Calculated properties

With HSE06, we obtain for an In$_{\mathrm{Ga}}$ center in YPd$_{8}$Ga$_{4}$ (C2/m) (substitution level 1/8) a density of states within about 0.4 eV of the Fermi level of 0.330 states/eV per atom. Calculations on a V$_{\mathrm{Ti}}^{0}$ center in TiIr$_{2}$Cu (P4/mmm) (calculated in a cell of 32 atoms) with HSE06 yield a density of states within about 0.4 eV of the Fermi level of 0.670 states/eV per atom. With r2SCAN, we obtain for a V$_{\mathrm{Zn}}^{0}$ center in Sr$_{2}$ZnIn$_{2}$ (C2/m) (calculated in a cell of 30 atoms) a density of states within about 0.4 eV of the Fermi level of 0.653 states/eV per atom. With HSEsol, we obtain for ZrTi3CrC5 (R3m) a density of states within about 0.4 eV of the Fermi level of 0.168 states/eV per atom. Calculations on LaAg3In2 (P63/mmc) with r2SCAN+rVV10 (remark: doubtful) yield a density of states within about 0.4 eV of the Fermi level of 0.326 states/eV per atom. Calculations on a Nb$_{\mathrm{Mn}}^{0}$ center (site 1 of 2) in Nb$_{4}$Mn$_{3}$Fe (Pmmm) (calculated in a cell of 32 atoms) with PBEsol yield a density of states within about 0.4 eV of the Fermi level of 0.726 states/eV per atom, a spin polarisation near the Fermi level of 14.41 %, a net spin moment of the cell of 1.337 μB and a largest spin moment on one atom of 0.594 μB. With LDA, we obtain for a V$_{\mathrm{Si}}^{0}$ center (site 1 of 2) in La$_{2}$AgSi$_{3}$ (Fmmm) (calculated in a cell of 24 atoms) a density of states within about 0.4 eV of the Fermi level of 0.528 states/eV per atom. Calculations on Bi substituting for Sn in Pd5Sn2 (C2/c) (1 in 8) with HSE06 yield a density of states within about 0.4 eV of the Fermi level of 0.290 states/eV per atom. With HISS, we obtain for Sr$_{2}$Au$_{2}$Sb (Immm) a density of states within about 0.4 eV of the Fermi level of 0.404 states/eV per atom. With r2SCAN, we obtain for Ca substituting for Y in Mg2YPd3 (P4/mmm) (1 in 4) a density of states within about 0.4 eV of the Fermi level of 0.386 states/eV per atom. Calculations on TaNb2WSe8 (Pmm2) with r2SCAN+D3(BJ) yield a density of states within about 0.4 eV of the Fermi level of 0.531 states/eV per atom. Calculations on Sn$_{2}$Si$_{4}$CGe$_{5}$ (R3) with PBEsol yield a density of states within about 0.4 eV of the Fermi level of 0.170 states/eV per atom.